FrAlGe (P4/nmm), Si substituting for Ge, 1 in 8 by HSE06 (remark: doubtful: it includes the strain energy of another functional's geometry) => ΔE_sub 0.4 eV
Pb4CdS5 (I4, no. 79), (110) surface, thickness t = 6.5 Å by TM (remark: doubtful: it includes the strain energy of another functional's geometry) => specific surface energy 0.3 J/m²
LuSeO3F (P2_1/m, no. 11), O-site H (3-fold site), 1-in-12 replacement by HSE06 (remark: doubtful: differences from other cells or methods may come from unequal k-meshes, smearings or other settings) => maximum atom-resolved spin moment 0.183 Bohr magnetons
WAlO4 (Cmmm, no. 65), O-site Si (next to 1 Al and 2 W), 6.25% Si-doped by r2SCAN+SOC (remark: doubtful: the average over energy may be far from the value at the Fermi level itself, and can even change the other way) => near-Fermi-level density of states (DOS, window half-width ≈ 0.4 eV) 0.077 states/eV per atom
MgLaNO (Pmc2_1, no. 26), Mg-site Au, 1-in-8 replacement by LDA (remark: doubtful) => net spin magnetic moment per cell 0.000 Bohr magnetons, maximum atom-resolved spin moment 0.000 Bohr magnetons
Ga2SbS4 (I4/m, no. 87), (100) surface, thickness t = 7.2 Å by rMS-RPBEl => WF 5.4 eV
AlAs, (110) surface, thickness t = 8.0 Å by r2SCAN => specific surface energy 0.9 J/m²
Ta5Mn (Cmmm, no. 65) by PBEsol => E_form 0.0 eV/atom
CaMgCu (P4/nmm, no. 129), (100) surface, thickness t = 16.9 Å by PET-OMat-S (machine-learned potential) => specific surface energy 0.7 J/m²
MgHfZr6 (P4/mmm, no. 123), Zr-site Mn (next to 4 Hf and 8 Zr), 1-in-24 replacement by PBEsol (remark: doubtful) => net spin magnetic moment per cell 3.221 Bohr magnetons
FeIrB (Fdd2), (100) surface, 8.4 Å film by PBEsol => specific surface energy 2.5 J/m²
Ta2TiO6 (P4_2/mnm, no. 136) by vdW-DF-cx+U => near-Fermi-level density of states (DOS, window half-width ≈ 0.4 eV) 0.428 states/eV per atom, spin polarization around the Fermi energy -7.61 %, maximum atom-resolved spin moment 0.901 Bohr magnetons
KCrC4H4O10 (C2/m, no. 12), neutral missing H atom, supercell of 40 atoms by HSE06 (remark: doubtful) => computed widest DOS gap near the Fermi level EF 1.864 eV, computed HOMO-LUMO gap 1.864 eV, net spin magnetic moment per cell 1 Bohr magnetons, maximum atom-resolved spin moment 2.866 Bohr magnetons
La2Ir5Ni5 (Pmmm, no. 47), Ir-site Co (next to 4 Ir and 4 Ni), 1-in-10 replacement by r2SCAN-L (remark: doubtful: it includes the strain energy of another functional's geometry) => ΔE_sub 0.8 eV
TiVMo2N4 (P-6m2, no. 187), N-site C (next to 3 Mo and 3 V), 1-in-16 replacement by PET-MAD-S 1.6 (machine-learned potential) => ΔE_sub 1.4 eV
InP by r2SCAN => lattice parameter a 5.903 Å; vs lab value: a = 5.87 Å (cubic, single crystal)
InGaAl3Sb5 (Imm2, no. 44), (010) surface, thickness t = 4.4 Å by HSE06 => specific surface energy 0.5 J/m²
Sc2Cr2CSi2 (C2/m, no. 12), (100) surface, thickness t = 4.2 Å by r2SCAN (remark: doubtful: the cell isn't fully relaxed) => net spin moment 1.2 μB per atom
LuWO4 (C2/c) by HSE06 (remark: doubtful: it includes the strain energy of another functional's geometry) => E_form -2.7 eV/atom
CrB-type SrGe (Cmcm, no. 63), (001) surface, thickness t = 6.2 Å by vdW-DF3-opt2 => WF 3.2 eV
Hf2TiTe6 (R-3), neutral Hf-on-Ti antisite, 36-atom cell, from the pure elements by PET-OMat-S (machine-learned potential) (remark: doubtful: it includes the strain energy of another functional's geometry) => defect formation enthalpy ΔHf -0.4 eV
LaCoAl (P2_1/c, no. 14), (001) surface, thickness t = 10.1 Å by r2SCAN => mean nearest-neighbour distance 2.306 Å, distance between the top and bottom atomic planes of the slab 8.504 Å, shortest nearest-neighbor distance 2.190 Å
CaLa3InSnGe4 (Pm) by r2SCAN => avg. distance from La to its 15 NNs 3.557 Å, avg. distance from Ca to its 15 NNs 3.536 Å
HgBr2 (P-3m1, no. 164), atomically thin sheet, 1 monolayer by r2SCAN+rVV10 => E_vac − E_VBM 7.3 eV
CaAlAsO (P6_3mc, no. 186), neutral Al self-interstitial, supercell of 32 atoms by PBEsol (remark: doubtful) => net spin magnetic moment per cell 0.296 Bohr magnetons, maximum atom-resolved spin moment 0.008 Bohr magnetons
Li3YAs2 (P-3m1, no. 164), (10-10) surface, thickness t = 10.9 Å by r2SCAN => computed band gap 0.5 eV
chalcopyrite CdGeP2 (I-42d), Ni substituting for Ge, 1 in 8 by r2SCAN => ΔE_sub 1.3 eV
ZnGaBi (F-43m, no. 216) by PBEsol => shear modulus (VRH average) 22.12 GPa, E_Hill 58.37 GPa, second-order elastic constant C11 99.16 GPa, second-order elastic constant C12 31.19 GPa, second-order elastic constant C44 16.48 GPa, ν (Hill average) 0.319
CuBSSe (I212121), Br substituting for S, 1 in 8 by MS1 => computed widest DOS gap near the Fermi level EF 0.958 eV, computed HOMO-LUMO gap 0.000 eV
niggliite (PtSn) by r2SCAN => near-Fermi-level density of states (DOS, window half-width ≈ 0.4 eV) 0.314 states/eV per atom
Cd4ZnSTe4 (Cm, no. 8), Te-site Br (site 2 of 4), 1-in-12 replacement by PET-MAD-S 1.6+D3(BJ) (machine-learned potential) => ΔE_sub 0.1 eV
TaW3N4 (P-6m2, no. 187) by r2SCAN => near-Fermi-level density of states (DOS, window half-width ≈ 0.2 eV) 0.415 states/eV per atom